Simulation summary

DFT-r2SCAN gives monoclinic LiMgMn3Si8B48 (space group Pm, #6) (transition: Curie) an energy cost of spin disorder of 26 meV per spin, a proportion of spin magnitude preserved under magnetic disorder of 100 % and a pressure difference Δp (magnetically disordered minus ordered) of 0.0 GPa.